Computed values

HSE06@PBE predicts that GeSi3O8 (space group Immm) (+2.25% biaxial strain in the (001) plane, other dimensions held) has a computed energy gap of 5.25 eV. PBE predicts that NbInO4 (space group P-4m2) (under 4 GPa pressure) has a computed energy gap of 1.98 eV. PBE0 predicts that KCsO (space group F-43m) has a computed energy gap of 3.88 eV. GW (G₀W₀@PBE) predicts that CsCl-type LiF has a computed energy gap of 12.02 eV. Experiment gives LiF (Fm-3m) a band gap of 13.6 eV (direct).